Computed values

## TiAl (P4/mmm), V_Ti–B complex, B next to 4 Ti and 8 Al, including the vacancy's formation, B taken from α-rhombohedral B, removed Ti referred to the pure element
r2SCAN+rVV10 on rescaled r2SCAN geometries results
remark: not checked against measurements; run without spin, though r2SCAN would give the crystal moments
E$_{sol}$ (no ZPE): 1.90 eV

## a-Al$_{2}$O$_{3}$, one N2 molecule, at one cell's lowest site, centred 2.32 Å from the nearest atom of the undisturbed glass, closest contact N to Al 2.14 Å
PBE0-D3(BJ) on r2SCAN+rVV10 geometries results
remark: not checked against measurements; a learned potential made the glass; for the intact gas, which may also react with the glass
insertion energy (from the gas phase, negative when bound): 0.81 eV

## additional gallium atom in the amorphous TaN matrix, relaxed from the largest voids, mean over sites
PBEsol on r2SCAN geometries results
remark: not checked against measurements; a learned potential made the glass; the glass settled further at some sites
solution energy relative to bulk Ga: 0.97 eV

## hydrogenated amorphous silicon carbonitride (SiCN:H) with 39% H (modelled as Si36N22C28H54), one N2 molecule, at one cell's lowest site, centred 2.75 Å from the nearest atom of the undisturbed glass, closest contact N to H 2.67 Å
r2SCAN on r2SCAN+rVV10 geometries results
remark: not checked against measurements; the glass is a bond-switching model
insertion energy (from the gas phase, negative when bound): -0.06 eV

## Cu (Fm-3m), Fe$_\text{Cu}$ center
RPBE on r2SCAN geometries results
remark: not checked against measurements
solution energy of Fe relative to bulk Fe: 0.75 eV

## a-ZrO$_{2}$, one Ne atom, at one cell's lowest site, centred 2.38 Å from the nearest atom of the undisturbed glass, closest contact Ne to Zr 2.52 Å
r2SCAN on r2SCAN+rVV10 geometries results
remark: not checked against measurements; a learned potential made the glass
insertion energy (from the gas phase, negative when bound): 0.46 eV

## CoAl (Pm-3m), V_Co–S complex, S next to 8 Al and 6 Co, including the vacancy's formation, S taken from S2 gas, removed Co referred to the pure element
r2SCAN+rVV10 on rescaled r2SCAN geometries results
remark: not checked against measurements; run without spin, though r2SCAN would give the crystal moments
E$_{sol}$ (no ZPE): 2.59 eV
solution energy including r2SCAN zero-point energy: 2.60 eV

## Ni$_{3}$Si (Pm-3m), N$_\text{i}$ center, most stable site, N next to 6 Ni, N taken from N2 gas
DFT-r2SCAN results
remark: not checked against measurements
E$_{sol}$ (no ZPE): 1.97 eV
ZPE-corrected solution energy: 2.03 eV

## molybdenum interstitial in hydrogenated silicon nitride glass (SiN:H), 20 at.% hydrogen, charge +1, Fermi level at mid-gap, mean over cells' lowest sites
PBEsol on r2SCAN geometries results
remark: not checked against measurements; the glass is a bond-switching model
solution energy relative to bulk Mo: 3.37 eV
solution energy (atomic Mo reference): -3.75 eV

## NiAl (Pm-3m), Cl$_\text{i}$ center, most stable site, Cl next to 2 Ni and 2 Al, Cl taken from Cl2 gas
RPBE on rescaled r2SCAN geometries results
remark: not checked against measurements; the small cell strains the interstitial, raising its energy
E$_{sol}$ (no ZPE): 5.47 eV
solution energy including r2SCAN zero-point energy: 5.52 eV

## CoSi$_{2}$ (Fm-3m), Pt$_\text{Co}$ center
DFT-r2SCAN results
remark: not checked against measurements
solution energy of Pt relative to bulk Pt and bulk Co: -0.19 eV

## TiC (Fm-3m), Co$_\text{C}$ center, rich limits set by the pure elements or spontaneous vacancies, ignoring other compounds
DFT-r2SCAN results
remark: not checked against measurements
heat of solution of bulk cobalt at the Ti-rich limit: 3.52 eV
heat of solution of bulk cobalt at the C-rich limit: 4.32 eV

## Al$_{3}$Sc (Pm-3m), Rh$_\text{Sc}$ center
DFT-r2SCAN results
remark: not checked against measurements
solution energy of Rh relative to bulk Rh and bulk Sc: 0.93 eV

## V2N (P-31m), Ru on N's site, the lowest of the inequivalent sites
optB86b-vdW on r2SCAN geometries results
remark: not checked against measurements
solution energy of Ru relative to bulk Ru and N$_{2}$: 6.70 eV

## TiN (Fm-3m), Ni$_\text{Ti}$ center
PBEsol on r2SCAN geometries results
remark: not checked against measurements; may not be converged with the cell's size
solution energy of Ni relative to bulk Ni and bulk Ti: 4.89 eV

## one Mg interstitial in phosphorus-doped silica glass with one P per eight Si, charge +2, Fermi level at mid-gap, mean over cells' lowest sites
HSE06 on r2SCAN geometries results
remark: not checked against measurements; the glass is a bond-switching model
solution energy (atomic Mg reference): -2.48 eV

## ZrN (Fm-3m), Na$_\text{Zr}$ center
optB86b-vdW on r2SCAN geometries results
remark: not checked against measurements
solution energy of Na relative to bulk Na and bulk Zr: 2.30 eV

## V (Im-3m), O$_\text{i}$ center, most stable site, O next to 6 V, O taken from O2 gas
r2SCAN+rVV10 on rescaled r2SCAN geometries results
remark: the same calculation in r2SCAN missed its lab check on heats of solution; run without spin, though r2SCAN would give the crystal moments
E$_{sol}$ (no ZPE): -4.92 eV
solution energy including r2SCAN zero-point energy: -4.88 eV

## single Mg impurity in carbon-doped silicon oxide (SiCOH) with 25% CH$_{2}$ bridging, charge 0, mean over cells' lowest sites
PBEsol on r2SCAN geometries results
remark: not checked against measurements; the glass is a bond-switching model
solution energy relative to bulk Mg: 0.85 eV
solution energy (atomic Mg reference): -0.87 eV

## single Cu interstitial in amorphous sp² BN, charge +1, Fermi level at mid-gap, mean over cells' lowest sites
r2SCAN+rVV10 on r2SCAN geometries results
remark: not checked against measurements; the glass is a bond-switching model; the guest binds to a flaw of the glass in some cells; the glass settled further in some cells
solution energy relative to bulk Cu: 0.73 eV
solution energy (atomic Cu reference): -3.41 eV

## Ti$_{5}$Si$_{3}$ (P6$_{3}$/mcm), Ni$_\text{Ti}$ center, the lowest of the inequivalent sites
RPBE on r2SCAN geometries results
remark: not checked against measurements; a lower electronic state may exist
solution energy of Ni relative to bulk Ni and bulk Ti: 0.87 eV

## interstitial Bi atom in organosilicate glass (SiCOH) with a single methyl group per Si, charge -1, Fermi level at mid-gap, mean over cells' lowest sites
DFT-r2SCAN results
remark: not checked against measurements; the glass is a bond-switching model
solution energy relative to bulk Bi: 3.90 eV
solution energy (atomic Bi reference): 1.62 eV

## a-TiO$_{2}$, one He atom, at one cell's lowest site, centred 2.58 Å from the nearest atom of the undisturbed glass, closest contact He to O 2.62 Å
PBE0-D3(BJ) on r2SCAN+rVV10 geometries results
remark: not checked against measurements; a learned potential made the glass
insertion energy (from the gas phase, negative when bound): 0.02 eV

## an extra Ir atom in amorphous Si3N4, charge 0, mean over cells' lowest sites
PBEsol on r2SCAN geometries results
remark: not checked against measurements; a learned potential made the glass; the guest binds to a flaw of the glass in some cells; the glass settled further in some cells
solution energy relative to bulk Ir: 2.44 eV
solution energy (atomic Ir reference): -5.94 eV